Crystal; Space group; System; Functional; Remark; Result
CMnO3 (010); P2/c; 14.3 Å film; PBEsol; not the ground state; IP 5.09 eV
Al2Ni; -; (100) film, about 8 Å thick ({100} on the underlying tetragonal axes), with Si for the outermost Al; LDA; -; calculated bandgap 0.00 eV